| Compound | Symmetry | System | Theory | Result |
|---|---|---|---|---|
| GaAlS2Se | Cm | +1% biaxial strain in the (100) plane | HSE06 | lowest q = 0 optical phonon frequency ν_opt (minus sign if imaginary) 89.77 1/cm |
| Sn₃MgO₄ | Amm2 | +4.5% shear strain between [010] and [100] | LDA | lowest q = 0 optical phonon frequency ν_opt (minus sign if imaginary) 73.77 1/cm |
| LaLuS3 | Pnma | - | HSE06 | lowest q = 0 optical phonon frequency ν_opt (minus sign if imaginary) 32.65 1/cm |
| SrMg₂Bi₂ | I4/mmm | +2% biaxial strain in the (001) plane | HSE06 | lowest q = 0 optical phonon frequency ν_opt (minus sign if imaginary) 40.41 1/cm |
| K2CoF2Br2 | C2/m | +1% biaxial strain in the (001) plane | CHGNet 0.3.0 (machine-learned potential) | lowest q = 0 optical phonon frequency ν_opt (minus sign if imaginary) 42.12 1/cm |
| Ba₄Tl₃InBi₄ | Cm | on the lattice of Ba4Tl3InSb4 | r2SCAN | lowest q = 0 optical phonon frequency ν_opt (minus sign if imaginary) 34.02 1/cm |
| Ga₅AlPBi₅ | P3m1 | - | r2SCAN | lowest q = 0 optical phonon frequency ν_opt (minus sign if imaginary) 22.72 1/cm |
| Rh₂Sn₃Pb | Fmm2 | at 3 GPa | PBEsol | lowest q = 0 optical phonon frequency ν_opt (minus sign if imaginary) 87.13 1/cm |
| MgCuNiAl | F-43m | - | PET-OMat-S (machine-learned potential) | lowest q = 0 optical phonon frequency ν_opt (minus sign if imaginary) 128.9 1/cm |
| ZrPd | P4/nmm | on the lattice of TaPd | PET-OMat-S (machine-learned potential) | lowest q = 0 optical phonon frequency ν_opt (minus sign if imaginary) 128.8 1/cm |
| In4BSb5 | Imm2 | - | PBEsol | lowest q = 0 optical phonon frequency ν_opt (minus sign if imaginary) 32.16 1/cm |
| Hf₄O | Pm-3m | - | PBEsol | lowest q = 0 optical phonon frequency ν_opt (minus sign if imaginary) 117.0 1/cm; EPC constant λ 0.390; mean free path le of conduction electrons at 300 K 5.878 nm |
| Zr₂Cr₃Ir | R-3m | - | r2SCAN | lowest q = 0 optical phonon frequency ν_opt (minus sign if imaginary) 126.3 1/cm |
| CdPbGeO₄ | Pmc2₁ | - | HSE06 | lowest q = 0 optical phonon frequency ν_opt (minus sign if imaginary) 61.89 1/cm |
| CsNaCdO₂ | C2/m | - | PBEsol | lowest q = 0 optical phonon frequency ν_opt (minus sign if imaginary) 32.20 1/cm |
| CaAg₃Ge | P4mm | - | HSE06 | lowest q = 0 optical phonon frequency ν_opt (minus sign if imaginary) 69.61 1/cm |